Computed values

With PBE, we obtain for Ge₃SiO₈ (Immm) (-3.6% uniaxial strain along [100], other dimensions held) a directionally averaged hole effective mass (harmonic mean) of 1.344 mₑ, an E(ε) − E(0) of 22.61 meV per atom and an axial stress under uniaxial loading (tensile positive) of -22.42 GPa.

With PBE, we obtain for RhCuAl (P3m1) a density of states within about 0.2 eV of the Fermi energy of 0.460 states/eV per atom and a mean magnitude of the group velocity on the Fermi surface of 5.515 10⁵ m/s.

Calculations on CaSrTi₂O₆ (P4mm) with PBEsol (remark: doubtful) yield an electron band mass of 0.58 mₑ.

Calculations on YGaAlN₃ (Imm2) with revPBE yield a directionally averaged hole effective mass (harmonic mean) of 0.387 mₑ.

Calculations on CSi₃ (P3m1) (+1% biaxial strain in the (0001) plane) with GFN1-xTB (tight binding) yield a computed energy band gap of 0.00 eV.

With MACE-MPA-0 (machine-learned potential), we obtain for Mg₄Ga₂O₇ (P6₃/mmc) (at 8 GPa) a volume of 11.1 Å^3/atom.

Calculations on TaNb₂N₃ (Cm) with PET-OMAD-S (machine-learned potential) yield a volume of 10.7 Å^3/atom.

With PBE, we obtain for Ge₃Si₃N₈ (Pm) (+1% uniaxial strain along [100], other dimensions held) a mean nearest-neighbour (NN) spacing of 1.785 Å, a minimum first-shell coordination distance d_min of Si of 1.746 Å and a largest Si–ligand distance in the first coordination shell of 1.798 Å.